Zn5CdS4Se2 [P3m1], shear strain of +2.25% between the [11-20] and [1-100] directions by r²SCAN -> E_strained − E_unstrained 0.974 meV/atom, shearing stress 0.646 GPa